Calculated properties

Sc₃AuGa₂AlGe₂ (Amm2) by PET-OMAD-S (machine-learned potential) => lowest zone-centre optic mode frequency (negative when imaginary) 69.14 cm^-1
MgScHf (P3m1) by PET-MAD-S 1.6 (machine-learned potential) => lowest zone-centre optic mode frequency (negative when imaginary) 90.56 cm^-1
LuFCl₂ (C2/c) by PBEsol => lowest zone-centre optic mode frequency (negative when imaginary) 81.47 cm^-1
alpha-ThSi2-type lanthanum digermanide (I4₁/amd), uniaxial strain ε = +1.5% along [001] by r2SCAN => lowest zone-centre optic mode frequency (negative when imaginary) 59.09 cm^-1
ordered Sc₀.₅Al₀.₅N (Pmc2₁), uniaxial strain ε = +0.75% along [010] by PBEsol => lowest zone-centre optic mode frequency (negative when imaginary) 119.7 cm^-1, lattice thermal conductivity (κ_xx + κ_yy + κ_zz)/3 at room temperature 30.42 W m-1 K-1, direction-averaged lattice contribution to the thermal conductivity at room temperature with every element isotopically pure 30.43 W m-1 K-1
ordered SnSi₁.₅Ge₀.₅C₂ (R3m) by PBEsol => lowest zone-centre optic mode frequency (negative when imaginary) 63.95 cm^-1
PdCuO₂ (C2/m) by MACE-MPA-0 (machine-learned potential) => lowest zone-centre optic mode frequency (negative when imaginary) 96.13 cm^-1
Y₃PtGa₃Si₂ (P6̄2m) by PBEsol => lowest zone-centre optic mode frequency (negative when imaginary) 96.31 cm^-1, basal-plane ρ_e-ph at room temperature 48.66 μΩ cm, phonon contribution to the c-axis resistivity at room temperature 62.98 μΩ cm, electron-phonon coupling strength λ 0.581, conduction-electron mean free path at room temperature 4.854 nm
BaCu2S2 (I41/amd), -3% biaxial strain in the (001) plane, other dimensions held by PBEsol => lowest zone-centre optic mode frequency (negative when imaginary) -30.58 cm^-1
ScCu5 (F-43m) by PET-OMat-S (machine-learned potential) => lowest zone-centre optic mode frequency (negative when imaginary) 74.39 cm^-1
Ba3CaTa2O9 (P-3m1) by HSE06 => lowest zone-centre optic mode frequency (negative when imaginary) 57.81 cm^-1
ordered CdS₀.₄Se₀.₄Te₀.₂ (R3m) by PBEsol => lowest zone-centre optic mode frequency (negative when imaginary) 21.78 cm^-1, lattice thermal conductivity (κ_xx + κ_yy + κ_zz)/3 at room temperature 3.590 W m-1 K-1, lattice contribution to the thermal conductivity normal to the c axis at room temperature 4.118 W m-1 K-1, direction-averaged lattice contribution to the thermal conductivity at room temperature with every element isotopically pure 3.646 W m-1 K-1
Al₃SbSe₂ (Immm), 0.5 GPa by PET-OMat-S (machine-learned potential) => lowest zone-centre optic mode frequency (negative when imaginary) -44.86 cm^-1
ordered Cd₀.₅Hg₀.₂₅Zn₀.₂₅S (R3m), under uniaxial strain of +3% in the [11̄00] direction, other dimensions fixed by PET-OMat-S (machine-learned potential) => lowest zone-centre optic mode frequency (negative when imaginary) 27.61 cm^-1
HfMoSi₂C₄ (P3m1) by PBEsol => lowest zone-centre optic mode frequency (negative when imaginary) 54.97 cm^-1
Al₂BiSbTe₄ (P2/m) by HSEsol => lowest zone-centre optic mode frequency (negative when imaginary) -40.92 cm^-1
Zr₂GaBi₃ (P4̄m2) by PET-OMat-S (machine-learned potential) => lowest zone-centre optic mode frequency (negative when imaginary) 59.50 cm^-1
GeIBr2 (C2/m), at 8 GPa by r2SCAN+D3(BJ) => lowest zone-centre optic mode frequency (negative when imaginary) 45.61 cm^-1
L12 TiRh₃ by LDA => lowest zone-centre optic mode frequency (negative when imaginary) 175.8 cm^-1
cadmium cyanamide (CdCN₂) (R3̄m) by PET-OMAD-S (machine-learned potential) => lowest zone-centre optic mode frequency (negative when imaginary) 191.7 cm^-1
TaRh₂Al (P4/mmm) by LDA => lowest zone-centre optic mode frequency (negative when imaginary) 133.5 cm^-1
AgGa4AlTe8 (P-42m) by SevenNet-l3i5+D3(BJ) (machine-learned potential) => lowest zone-centre optic mode frequency (negative when imaginary) 38.88 cm^-1
BaAg₂PtAu (I4mm) by MACE-MPA-0 (machine-learned potential) => lowest zone-centre optic mode frequency (negative when imaginary) 51.13 cm^-1
RuPt (P4/mmm), on the lattice of FePt by HISS => lowest zone-centre optic mode frequency (negative when imaginary) 171.2 cm^-1
CoPtCu (Imm2) by r2SCAN => lowest zone-centre optic mode frequency (negative when imaginary) -135.2 cm^-1
Hf₂TiS₅Se (Cm), under uniaxial strain of +4.5% in the [100] direction, other dimensions fixed by r2SCAN+D3(BJ) => lowest zone-centre optic mode frequency (negative when imaginary) -47.58 cm^-1
B₄AlSb₃As₂ (Imm2), uniaxial strain ε = +1.5% along [001] by r2SCAN => lowest zone-centre optic mode frequency (negative when imaginary) 61.14 cm^-1
HfPtSSe3 (P3m1), +4.5% biaxial strain in the (0001) plane by optB88-vdW => lowest zone-centre optic mode frequency (negative when imaginary) 34.06 cm^-1
CaSn2Te3 (P-3m1) by LDA => lowest zone-centre optic mode frequency (negative when imaginary) 58.39 cm^-1
BaPbC₄N₄S₄ (C2) by r2SCAN => lowest zone-centre optic mode frequency (negative when imaginary) 26.00 cm^-1
TaNbCS₂ (C2/m) by rVV10 => lowest zone-centre optic mode frequency (negative when imaginary) 95.16 cm^-1
Hf₄NiAl (I422) by MACE-MPA-0 (machine-learned potential) => lowest zone-centre optic mode frequency (negative when imaginary) -30.15 cm^-1